Simulation summary

low-density amorphous structure of InGaZnO4 at 5.24 grams per cubic centimetre, O atom (bonded to 2 In and 1 Zn; to 3 In and 1 Zn without the defect; 3.07 Å from the defect) at an O vacancy (charge +2; the missing O was bonded to 1 In, 1 Ga and 1 Zn; nearest metals Zn at 2.2 Å, Ga at 3.0 Å, Zn at 3.4 Å, In at 3.4 Å and Zn at 3.4 Å) | r²SCAN (remark: such values missed their lab check; a learned potential made the glass; the structure isn't a minimum in HSE06; includes a lasting rearrangement of the glass) | ¹⁷O QCC (C_Q) 5.09 MHz | quadrupole asymmetry parameter η 0.55
electron-impact ion-pair formation from gas-phase C4H2 yielding CHCC⁺ and CH⁻, parent molecule: butadiyne | r2SCAN-D4//ωB97X-D3(BJ) (remark: not checked against measurements) | 0 K thermochemical threshold energy 16.66 eV